First-principles data

- an O vacancy with added H near the interface of amorphous HfO2 on amorphous SiO2, 2.0 Å into the amorphous HfO2 from interface 1: r²SCAN (remark: one site in one model; the defect moves or rebonds away from this site; a lower structure may be missing; the passivant doesn't stay bonded at the defect; a nearby site is lower; a lower state of another sort isn't counted; includes a wider rearrangement of the stack; not checked against measurements) hydrogen binding energy with respect to interstitial H 3.8 Å into amorphous HfO2 (positive = bound), Fermi level at the valence-band maximum of amorphous HfO2 -1.33 eV